Computed values

hybrid DFT (HSE06) predicts that orthorhombic MoHf2CeO8 (Cmmm) has a computed least direct gap of 1.75 eV. DFT (r2SCAN) predicts that hexagonal ordered Mg0.5Zn4.5Cu (P6/mmm) has a field gradient Vzz (Mg) of -0.39 ×10²¹ V/m², a field gradient's asymmetry (Mg) of 0.00, a quadrupole coupling size (Mg) of 1.90 MHz, a highest NQR line (Mg) of 0.569 MHz, a field gradient Vzz (Cu) of 1.58 ×10²¹ V/m² and a field gradient's asymmetry (Cu) of 0.00. r2SCAN+rVV10 gives triclinic GaY5S9 (P-1) an elastic constant (C44) of 26.7 GPa, an elastic constant (C55) of 25.6 GPa, an elastic constant (C66) of 40.2 GPa, an elastic constant (C14) of -2.0 GPa, an elastic constant (C15) of 4.0 GPa and an elastic constant (C16) of -1.2 GPa. r2SCAN + spin-orbit coupling gives trigonal Ga2AgCsCl8 (P-3) a r2SCAN gap with the coupling of 3.58 eV. DFT (r2SCAN) predicts that tetragonal Ga2MnHf (P4/mmm) has a permittivity at 633 nm (ε1) of 1.8 and a permittivity at 633 nm (ε2) of 19. r2SCAN+U gives trigonal PuMnCsF6 (P312) an electron density of states mass of 24 m_e, an effective density of conduction states at 300 K of 2.9e+21 per cm³, a distance to the next conduction band of its spin of 0.12 eV, a distance to the conduction bottom of the other spin of 0.70 eV, a hole density of states mass of 29 m_e and an effective density of valence states at 300 K of 3.9e+21 per cm³. DFT (r2SCAN) predicts that orthorhombic IrHf3C (Cmcm) has an interband ε2 (0.5 eV) of 55, an interband ε2 (0.75 eV) of 48, an interband ε2 (1 eV) of 32, an interband ε2 (1.25 eV) of 31, an interband ε2 (1.5 eV) of 25 and an interband ε2 (2 eV) of 19. DFT (r2SCAN) gives triclinic Al3Cu3Ni2 (P-1) a volume of 12.0 Å³ per atom.